Within DFT-PBEsol, the Li3N-type Na₃N (112̄0) surface (8.9 Å thick layer) is found to have an electron work function of 2.27 eV.
Within DFT (LDA), Nb1 P1 in I4₁md (remark: doubtful: it includes the strain energy of another functional's geometry) is found to have an E_f of -1.10 eV/atom.